Task: estimate the harmonic transition-state theory on RPBE//rev-vdW-DF2 result for the decomposition of surface-bound MoOCl4 to surface-bound MoOCl3 and Cl on Mo(110) with 23.2 coadsorbed B atoms per nm² (1.12 nm² cell).
Answer: log10 of the reverse rate constant in s⁻¹ at 300 °C, per site at unit coverages -1.7 and log10 γ at 300 °C, γ = reaction probability per gas-surface collision -2.7